Simulation summary

1. (101)-oriented alpha-cristobalite SiO2 with 4.9 Q3 Si-OH surface sites per nm², band of the bend of OH bonded to Hf (the higher in wavenumber of 2 such; one mode per cell) at the reacting site after the step O-Hf(NEtMe)(OH)2* + H2O → O-Hf(OH)3* + HNEtMe (earlier: Hf(NEtMe)4 binds at O-H and loses NEtMe as HNEtMe, then H2O replaces the grafted group's NEtMe with OH, releasing HNEtMe (twice)), in-plane cell area of 1.6 nm²: rev-vdW-DF2 (remark: not checked against measurements; the product may have lower forms; less sure, as it couples to atoms that were held) infrared intensity I⊥ (per cell, field perpendicular to the surface plane) 11 km/mol
2. (0001) face of beta-Si3N4 carrying 6.0 NH2 sites and 6.0 NH sites per nm², band of the Si-N stretch of NH2 bonded to Hf and Si (4 modes per cell) at the reacting site after the step N-HfCl3* + NH3 → N-HfCl2(NH2)* + HCl (earlier: HfCl4 binds at N-H and loses Cl as HCl), in-plane cell area of 1.5 nm²: r²SCAN+rVV10 (remark: not checked against measurements; the product may have lower forms; less sure, as it couples to atoms that were held) infrared intensity I⊥ (per cell, field perpendicular to the surface plane) 94 km/mol
3. clean Rh(111), band of the in-plane vibration of H bonded to three Rh (the lower in wavenumber of 2 such; one mode per cell) at the reacting site before the step SiH3* → SiH2* + H* (earlier: SiH4 dissociates at its bond to H), in-plane cell area of 1.0 nm²: GGA-PBEsol (remark: not checked against measurements; two H had left the Si atom beforehand, which the equation doesn't show) infrared intensity I⊥ (per cell, field perpendicular to the surface plane) 0.0 km/mol
4. GaN(10-10), with one NH2 on each top Ga and one H on each top N, band of the Ga-N stretch of NH2 bonded to Ga (4 modes per cell) at the reacting site before the step N-H* + HfCl4 → N-HfCl3* + HCl, 1.0 nm² cell: rev-vdW-DF2 (remark: not checked against measurements) infrared intensity I⊥ (per cell, field perpendicular to the surface plane) 58 km/mol
5. clean Mo(110), band of the W-F stretch of F bonded to W (one mode per cell) at the reacting site after the step WF5* → WF4* + F* (earlier: WF6 dissociates at its bond to F), in-plane cell area of 1.1 nm²: r²SCAN+rVV10 (remark: not checked against measurements; other bonds also changed, which the equation doesn't show; the product may have lower forms) infrared intensity I⊥ (per cell, field perpendicular to the surface plane) 40 km/mol
6. hydroxylated monoclinic HfO2(-111) slab carrying 2.3 bridging and 2.3 terminal OH groups per square nanometer, band of the C-H stretch of CH3 bonded to C (the lower in wavenumber of 2 such; one mode per cell) at the reacting site after the step O-H* + AlEt3 → O-AlEt2* + C2H6, in-plane cell area of 1.3 nm²: GGA-PBEsol (remark: not checked against measurements; the product may have lower forms) infrared intensity I⊥ (per cell, field perpendicular to the surface plane) 32 km/mol
7. OH-terminated amorphous InGaZnO4 (6.9 OH nm⁻²), band of the bend of OH bonded to Ga and In (mixed with the bend of OH bonded to two Zn; the 3rd highest in wavenumber of 4 such; one mode per cell) at the reacting site after the step O-H* + O-WF5* → (O)2WF4* + HF (earlier: WF6 binds at O-H and loses F as HF), in-plane cell area of 1.2 nm²: GGA-PBEsol (remark: not checked against measurements; one small patch, and a learned potential made the glass; the product may have lower forms; rough, from few k-points) integrated IR absorption intensity per cell, summed over both in-plane polarisations 40 km/mol
8. clean Si(001)-(2×1) surface, band of the symmetric Si-Cl stretch of Cl bonded to Si (mixed with the Ge-Si stretch of Si bonded to three Cl and Ge; one mode per cell) at the reacting site after the step SiHCl3(g) → SiCl3* + H* (at the two atoms of one dimer (bare Ge and bare Ge)), in-plane cell area of 2.4 nm²: rev-vdW-DF2 (remark: not checked against measurements; the product may have lower forms) infrared intensity I⊥ (per cell, field perpendicular to the surface plane) 26 km/mol
9. hydroxylated α-Al2O3(0001), with 15.3 bridging OH per nm², band of the O-H stretch of weakly hydrogen-bonded OH bonded to two Al (one mode per cell) at the reacting site after the step O-SiMe3* + TiCl4 → O-TiCl3* + SiMe3Cl (earlier: SiMe3(NMe2) binds at O-H and loses NMe2 as HNMe2), 1.4 nm² cell: r²SCAN+rVV10 (remark: not checked against measurements; the product may have lower forms) infrared intensity I⊥ (per cell, field perpendicular to the surface plane) 46 km/mol
10. AlN(10-10) slab with a single H adsorbed on every top-layer N and a single NH2 on every top-layer Al, band of the Al-N stretch of NH2 bonded to Al (mixed with the motion of the slab's own bonds; 5 modes per cell) at the reacting site before the step N-H* + N-Hf(NH2)3* → (N)2Hf(NH2)2* + NH3 (earlier: HfCl4 binds at N-H and loses Cl as HCl, then NH3 replaces the grafted group's Cl with NH2, releasing HCl (three times)), in-plane cell area of 0.9 nm²: r²SCAN+rVV10 (remark: not checked against measurements) infrared intensity I⊥ (per cell, field perpendicular to the surface plane) 88 km/mol
11. clean Al(111), band of the skeletal bend at CH bonded to Al and two C (mixed with the skeletal bend at CH bonded to two C; one mode per cell) at the reacting site after the step RuCp2 → Ru(C5H5)* + C5H5*, in-plane cell area of 1.1 nm²: r²SCAN+rVV10 (remark: not checked against measurements; the product may have lower forms) infrared intensity I⊥ (per cell, field perpendicular to the surface plane) 1.5 km/mol
12. hydrogen-covered (100) face of Si0.5Ge0.5 (2×1 phase, one H bound to each dimer atom), band of the bend of GeH bonded to Ge and two Si (2 modes per cell) at the reacting site before the step Si-H* + Hf(NMe2)4 → Si-Hf(NMe2)3* + HNMe2, in-plane cell area of 1.2 nm²: GGA-PBEsol (remark: not checked against measurements; one random arrangement of the alloy) infrared intensity I⊥ (per cell, field perpendicular to the surface plane) 0.4 km/mol